Simulation summary

We ran HSE06 on r2SCAN geometries on an O atom (bonded to 1 In and 2 Ga; 3.58 Å from the defect) at interstitial H (charge -1; as H on metal; nearest metals Ga at 1.6 Å, Ga at 2.3 Å, Ga at 2.5 Å, Ga at 2.7 Å and Ga at 3.0 Å) in amorphous In-Ga-Zn-O (In:Ga:Zn = 2:3:1) (remark: such values missed their lab check; a learned potential made the glass; usually not the lowest form at this charge) and found that its quadrupole coupling C_Q of ¹⁷O is 5.43 MHz. We ran r2SCAN ΔSCF on r2SCAN+rVV10 geometries on a surface O atom (bonded to 3 Hf, and to W of the adsorbate; 1.0 Å below the adsorbate-free surface's top heavy atom) beside intact adsorbed W(NtBu)2(NMe2)2 on (-111)-oriented monoclinic HfO2 after surface hydroxylation (2.3 × 10¹⁴ terminal and 2.3 × 10¹⁴ bridging OH groups/cm²) (coverage 0.57 per nm²) (remark: its lab check passed, but had no case like this; at best metastable, as a reacted form is lower) and found that its core-level O 1s binding energy (from the vacuum level of the adsorbate-free surface, calibrated to one measured line) is 535.19 eV, its core-level O 1s binding-energy shift (relative to the substrate's own line) is -0.01 eV, its initial-state part of the O 1s shift (relative to the substrate's own line) is 0.15 eV and its final-state (screening) part of the O 1s shift (relative to the substrate's own line) is -0.16 eV. We ran DFT-r2SCAN on lateral As diffusion within the coincidence-lattice interface of Rh(111) on Ti-terminated TiN(111) (matched at 16:13 surface cells, rotated by 13.9°, TiN strained by -0.4% and -0.4%) (remark: this method missed its lab check; an idealized interface) and found that its segregation energy from its most stable site in bulk Rh (negative if bound) is -0.21 eV. When the protonolysis reaction Zr(OH)2Cl2(g) + H2O(g) → Zr(OH)3Cl(g) + HCl(g) is calculated with ωB97X-D3(BJ), the reaction entropy at 298 K and 1 bar is 5.5 J/(mol K) and the zero-point contribution to the reaction enthalpy is -9.9 kJ/mol. When the SiH3Cl* → SiH2Cl* + H* elementary reaction on Si-terminated CoSi2 ((111) facet) with 3.4 ethylcyclopentadienyl groups per nm² preadsorbed (1.49 nm² cell) is calculated with rev-vdW-DF2 (remark: the layer has a lower arrangement that the search missed; DFT didn't follow the whole path), the Si-H distance in the transition state (breaking bond) is 1.60 Å, the magnitude of the transition state's imaginary frequency (rigid slab) is 70 cm-1, the net Bader charge on the adsorbate in the transition state is -0.35 e and the zero-point correction to the forward barrier is -0.03 eV. When the F_O defect in a-Ga-Zn-O (Ga/Zn = 1/5) (at an O site originally bonded to Ga at 1.82 Å, Zn at 1.96 Å, Zn at 2.02 Å, Zn at 2.38 Å) is calculated with DD-PBE0 (remark: a learned potential made the glass; not checked against measurements; one site in one model), the Fermi level, counted upwards from the conduction band minimum, at which the ion takes two electrons and parts into a neutral O vacancy and a distant ion (charge +1) is -0.30 eV. When the reaction Si-CH3 + HBr → Si-Br + CH4 of one molecule with one Si-CH3 bond in porous OSG (SiCOH) with CH3/Si = 2/3 (Si27C18O45H54 cell) (at one 1.84 Å bond picked for a low transition state, with the attacked Si bonded to 3 O and 1 C, and the leaving C to 3 H and 1 Si at angles of 111°, 111° and 111° to the bond) is calculated with rev-vdW-DF2 on r2SCAN+rVV10 geometries (remark: the same calculation in r2SCAN+rVV10 missed its lab check on reaction energies; the glass is a bond-switching model), the reaction energy (from the free gas and the empty glass, with the by-product removed to the gas, negative if favourable) is -0.97 eV. When an ordered monolayer of the carboxylic acid C7H5F9O2 (R-COOH → RCOO* + H*, R = 1H,1H,2H,2H-perfluorohexyl, H* on a surface anion) on clean (-111) surface of monoclinic ZrO2 (3.38 molecules per nm², 3 per cell) is calculated with r2SCAN+rVV10 on rev-vdW-DF2 geometries (remark: this kind of calculation missed its lab check; such changes were mostly too negative), the change in work function on coating (the step in the vacuum level, with no band bending) is 0.18 eV. When the reaction N(surface) + 1/2 O2(g) → O(surface) + 1/2 N2(g) on initially bare ZrN(100), after replacing 4.8 N per nm² by O (0.84 nm² cell) is calculated with RPBE//r2SCAN+rVV10 (remark: not checked against measurements), the mean reaction energy (from zero up to this coverage) is -1.76 eV. We ran DFT-r2SCAN on an O atom (bonded to 1 In and 3 Zn; 3.13 Å from the defect) at interstitial H (charge +1; as a hydroxyl; nearest metals Zn at 2.4 Å, Zn at 2.4 Å, Zn at 2.5 Å, Zn at 2.5 Å and In at 3.0 Å) in amorphous InZnO_x (In/Zn = 1/3) (remark: such values missed their lab check; a learned potential made the glass; includes a lasting rearrangement of the glass) and found that its quadrupole coupling C_Q of ¹⁷O is -1.46 MHz and its field-gradient asymmetry η is 0.52. We ran r2SCAN on r2SCAN+rVV10 geometries on a substrate-free HfO2 film with a thickness of 6 cation layers, cut parallel to the (111) plane of the polar Pca21 crystal (polar axis c, with 1 × (OH⁻ added on the positive face and H⁺ added on the negative face), doped with 2 La for Hf and 1 O vacancy per 45 Å² cell, dopants in the middle layers) (remark: not checked against measurements) and found that its solution energy (taking up hexagonal La2O3 and giving off monoclinic HfO2) is 0.462 eV per La. We ran r2SCAN+rVV10//rev-vdW-DF2 on the reaction Hf(CH3O)(MeCp)2(CH3)* → Hf(cyclo[C(CH2)CHCHCHCH])(CH3O)(MeCp)(CH3)* + H* on Si-terminated HfSi(210) (axes b < c < a) (remark: the same calculation in rev-vdW-DF2 missed its lab check) and found that its activation barrier from the adsorbed reactant is 1.04 eV and its energy of the transition state relative to the gas-phase reactant is -1.04 eV.